With r²SCAN, we obtain for Br₃Cs₃IRb (Amm2) an average distance from Cs to its 6 nearest neighbors of 3.697 Å. With HSE, we obtain for CsKSb2O4 (C2) an average distance from Cs to its 6 nearest neighbors of 3.210 Å and an average distance from K to its 6 nearest neighbors of 3.096 Å. With r²SCAN, we obtain for Cs3RbTl2In2Te4 (Pm) an average distance from Cs to its 6 nearest neighbors of 3.845 Å and an average distance from Rb to its 6 nearest neighbors of 3.711 Å. Calculations on Br₂Cs₄FH (P2/m) with r²SCAN yield an average distance from Cs to its 6 nearest neighbors of 3.378 Å.